We ran v2-sregTM on CuFe2ScZr2 in I4mm, No. 107 (remark: doubtful: the average over energy may be far from the value at the Fermi level itself, and can even change the other way) and found that its DOS near EF (about ±0.4 eV) is 0.660 states/eV per atom. We ran hybrid DFT (HSE06) on a neutral vacancy on the Nb sublattice in Fe9Nb2Zr in R-3m, No. 166 (periodic cell with 36 atoms) and found that its total spin magnetic moment of the cell is 56.74 μ_B and its maximum site-projected spin moment is 2.776 μ_B. When Cr2LuLaCSi2 in Cmcm, No. 63 is calculated with hybrid DFT (HSE06), the volume is 17 Å^3/atom. We ran hybrid DFT (HSE06) on a (001) film of Sc3GeS2 (about 11 Å thick ({110} on the underlying cubic axes), with Y for the outermost Sc) and found that its electron work function is 2.1 eV. When Ni5SiSeS in Cmcm, No. 63 is calculated with r²SCAN+D3(BJ), the E_f is -0.5 eV per atom. We ran DFT (r2SCAN) on a neutral Sb vacancy in Ag6InSb in P4/mmm (32-atom cell, from the pure elements) and found that its ΔEf is 0.7 eV. We ran DFT (PBEsol) on a neutral interstitial Kr atom in orthorhombic PbCsCl3 in Pnma, No. 62 (40-atom supercell, referenced to the pure elements) and found that its ΔEf is 0.7 eV. When a neutral vacancy on the Pd sublattice (site 1 of 4) in SnPd8Pt2 in P-1, No. 2 (33-atom supercell, referenced to the pure elements) is calculated with hybrid DFT (HSE06) (remark: doubtful: it includes the strain energy of another functional's geometry), the ΔEf is 1.2 eV. When the Ga3B2NP4 (11-20) surface in R3m, No. 160 (6.9 Å thick film) is calculated with WC (remark: doubtful: it includes the strain energy of another functional's geometry), the γ_surf is 0.8 J m-2. We ran DFT (r2SCAN) on the (110) surface of Pd5Ge in C2/m (8.9 Å film) and found that its mean nearest-neighbor separation is 2.476 Å, its slab thickness between the outermost nuclei is 7.099 Å and its minimum interatomic distance is 2.407 Å. We ran DFT (PBEsol) on a (110)-oriented slab of AlMoTi2 (thickness ≈ 14 Å, Nb substituted for the outermost Ti) and found that its mean nearest-neighbor separation is 2.674 Å, its height difference Δz between the highest and lowest atoms is 11.96 Å and its nearest-neighbor distance between a substituted site and the rest of the film is 2.624 Å. We ran HSE03 on a two-dimensional crystal of Bi2Sc2Sb2Te9 in Cm, No. 8 (1 ML) and found that its ionisation energy is 5.4 eV.